DFT results

compound	space group	theory	volume [Å³ per atom]
Ni3PtSi8	Cmmm	PBEsol	13.8